Calculated properties

C-on-Si substitution near the SiO2/4H-SiC interface in polar-face model 3, 1.7 Å deep in a-SiO2 on Si-face 4H-SiC (0001), interface 1, 4 O neighbours
functional: DFT (r2SCAN)
remark: one site in one model; the same calculation in HSE06 missed its lab check
U_eff (q = -1): -1.94 eV